HSE06 predicts that a substitutional Au impurity at the Al site in alpha-Al2O3 in R-3c, #167 (charge -1, spin 1/2, about C1 symmetry, nucleus: O with 3 Al at 1.80 to 1.94 Å and 1 Au at 2.05 Å, 2.05 Å from the atom with the most spin) (remark: the sign means little, as η is near 1) has a quadrupolar coupling constant χ of oxygen-17 of 2.76 MHz and an EFG asymmetry parameter η of 0.96.